Relaxed structures from a DFT study of the etch step (*Si)2(*SiF)SnF + HF(g) → (*Si)2SnF2 + *SiHF (HF breaking the Sn-Si dimer bond; Sn in place of the reacting Si atom) on Si(100)-(2×1), with one F on each dimer atom

They can include metastable forms, forms that only their symmetry keeps from distorting, and reference structures, such as a clean host or a free molecule. Many lattices were held, and may come from another functional. Learned potentials proposed many of the starting structures, and made any amorphous part.

A slab (9 F, 17 H, 55 Si and 1 Sn atoms), relaxed in r2SCAN+rVV10 with the first 32 atoms held:
82
Lattice="10.8715 0 0 0 10.8715 0 0 0 27.5" pbc="T T F"
H 0.806 0.806 6.004
H 6.24 0.804 6
H 1.912 1.912 6.004
H 7.35 1.914 6
H 3.523 3.523 6.004
H 8.957 3.522 6
H 4.63 4.63 6.004
H 10.068 4.632 6
H 0.804 6.24 6
H 6.241 6.241 6.004
H 1.914 7.35 6
H 7.348 7.348 6.004
H 3.522 8.957 6
H 8.959 8.959 6.004
H 4.632 10.068 6
H 10.066 10.066 6.004
Si 0 0 6.927
Si 5.436 0 6.927
Si 2.718 2.718 6.927
Si 8.154 2.718 6.927
Si 0 5.436 6.927
Si 5.436 5.436 6.927
Si 2.718 8.154 6.927
Si 8.154 8.154 6.927
Si 4.077 1.359 8.286
Si 9.513 1.359 8.286
Si 1.359 4.077 8.286
Si 6.795 4.077 8.286
Si 4.077 6.795 8.286
Si 9.513 6.795 8.286
Si 1.359 9.513 8.286
Si 6.795 9.513 8.286
Si 8.134 0.019 9.642
Si 5.449 2.702 9.646
Si 10.862 2.731 9.644
Si 8.174 5.416 9.631
Si 2.699 5.455 9.643
Si 0.021 8.132 9.642
Si 5.418 8.168 9.642
Si 2.736 10.857 9.637
Si 1.367 1.356 10.944
Si 4.073 4.083 10.942
Si 6.803 6.788 10.925
Si 9.517 9.514 10.928
Si 9.508 4.074 11.047
Si 6.788 1.359 11.064
Si 1.365 6.796 11.069
Si 4.07 9.514 11.052
Si 8.151 8.158 12.249
Si 2.716 2.728 12.282
Si 5.44 5.442 12.261
Si 0.011 10.857 12.266
Si 8.159 2.716 12.443
Si 10.847 5.442 12.438
Si 5.427 10.863 12.448
Si 2.711 8.177 12.454
Si 9.544 1.278 13.709
Si 4.017 1.39 13.736
Si 1.294 3.962 13.709
Si 6.758 4.128 13.719
Si 4.196 6.839 13.689
Si 9.452 6.855 13.716
Si 6.857 9.47 13.718
Si 1.299 9.556 13.759
Si 0.45 2.165 14.928
Si 7.657 5.941 14.924
Si 5.976 7.68 14.933
Si 10.353 8.65 14.943
Si 8.647 10.365 14.921
Si 2.203 0.496 14.952
Si 5.106 3.047 14.996
Sn 3.243 4.916 15.068
F 2.632 8.098 15.989
F 5.642 2.534 16.412
F 0.076 2.58 16.432
F 8.046 5.546 16.428
F 5.604 8.032 16.449
F 8.257 10.768 16.423
F 2.593 0.186 16.472
H 2.61 7.285 16.491
F 10.659 8.248 16.461
F 2.703 5.736 16.8
